Formula; Space group; Theory; Volume [Å³ per atom]
Zr2MoC3; P6_3/mmc, hexagonal; r²SCAN; 11.9